Calculations on CsAgMn2Cl6 [C2/c] with r2SCAN+U+rVV10 yield an atomic volume of 27.9 Å³ per atom.
With r2SCAN, we obtain for Fe4Pd15Zn [P4/mmm] an orbital-resolved DOS at E_F for Fe 3d (eV⁻¹ per Fe atom) of 0.35, an orbital-resolved DOS at E_F for Pd 4d (eV⁻¹ per Pd atom) of 0.58 and an orbital-resolved DOS at E_F for Zn 3d (eV⁻¹ per Zn atom) of 0.012.
With r2SCAN+rVV10 shifted to the HSE06 gap, we obtain for LiSnCl3 [R3c] a long-wavelength index of refraction of 1.97, a high-frequency relative permittivity of 3.86, a n(589 nm) of 2.03, a birefringence in the long-wavelength limit of 0.016, a Δn(589 nm) of 0.023 and a constringence of 21.
Calculations on Ba2RuAgN [P4/mmm] with r2SCAN+rVV10 yield a reflectivity for light of wavelength 450 nm of 46 %, a reflectivity for light of wavelength 550 nm of 47 %, a reflectivity for light of wavelength 633 nm of 53 % and a reflectivity for light of wavelength 650 nm of 55 %.
Calculations on Cs3LuAs2S8 [P-1] with r2SCAN+rVV10 yield an avg. Bader vol. (Cs) of 38.5 Å³, an avg. Bader vol. (Lu) of 14.4 Å³, an avg. Bader vol. (As) of 13.9 Å³ and an avg. Bader vol. (S) of 32.8 Å³.
Calculations on SrMgIrZn2 [P4/mmm] with r2SCAN yield a number of electrons in occupied 5d states per Ir atom of 8.8, a band center ε_5d − E_F of occupied Ir states of -2.49 eV, a number of electrons in occupied 3d states per Zn atom of 10 and a band center ε_3d − E_F of occupied Zn states of -6.89 eV.
Calculations on YMg5Ag6 [P2/m] with r2SCAN yield an imaginary part of the dielectric constant due to interband transitions at 3 eV of 5.6 and an imaginary part of the dielectric constant due to interband transitions at 5 eV of 3.7.
With r2SCAN+rVV10 shifted to the HSE06 gap, we obtain for C6H12BNO6 [C2221] an optical absorption edge at 1 μm⁻¹ (direct transitions only) of 6.68 eV, a calculated absorption onset relative to the band gap of 0.04 eV, an optical absorption edge at 10 μm⁻¹ (direct transitions only) of 7.29 eV, a coefficient of direct absorption for 589 nm light of 0.00 per μm and an ideal solar cell efficiency for a 0.5 μm thick absorber with direct absorption only of 0.0 %.
Calculations on Mn2Au8Ga [C2/m] with r2SCAN yield a D(E_F) of 0.28 per eV per atom.
Calculations on YCuZn [Pnma] with r2SCAN yield a plasma frequency ω_p of 3.69 eV, an rms electron group velocity at E_F of 4.04 ×10⁵ m/s, a resistivity–mean free path product (ρλ) of 15.9 ×10⁻¹⁶ Ω m², a plasma frequency along the direction where it is lowest of 3.11 eV, a largest principal value of ω_p of 4.29 eV and a product of bulk resistivity and mean free path (ρ_0λ) along the optimal axis of 12.2 ×10⁻¹⁶ Ω m².
With r2SCAN, we obtain for YSc4Ir5 [P4/mmm] an electronic density of states N(E_F) with SO coupling of 0.30 per eV per atom and a cohesive energy with SOC of 6.24 eV atom⁻¹.
With r2SCAN, we obtain for CaCePa2O8 [I-4m2] an electron effective mass for density of states calculations of 11 m_e, an effective density of states at the conduction band edge at room temperature of 9.5e+20 per cm³, an energy difference between the first and second conduction bands of 0.00 eV, a m_h* of 1.7 m_e, a hole density-of-states effective mass of 1.6 m_e and a valence-band effective DOS at room temperature of 5e+19 per cm³.
With r2SCAN, we obtain for Fe2SiP [Pmc21] an orbital-resolved DOS at E_F for Fe 3d (eV⁻¹ per Fe atom) of 0.72, an orbital-resolved DOS at E_F for Si 3p (eV⁻¹ per Si atom) of 0.086 and an orbital-resolved DOS at E_F for P 3p (eV⁻¹ per P atom) of 0.078.
Calculations on Cs3In2I5Br2 [I4/mmm] with r2SCAN+rVV10 yield a calculated E_g (with SOC) of 0.00 eV.
Calculations on YInSn2 [I4/mmm] with r2SCAN yield a CIE L* of 89, a colour parameter a* of -1, a b* of 2 and a C*_ab of 2.
With r2SCAN+U, we obtain for MgFe2O5 [Cmcm] a band-gap shift per unit pressure of 1.5 meV/GPa, a calculated band-gap deformation potential dE_g/d ln V of -0.21 eV, a calculated derivative of the smallest direct gap with respect to ln V of -0.48 eV, a d ln M/d ln V of 0.37 and a bulk modulus of 136 GPa.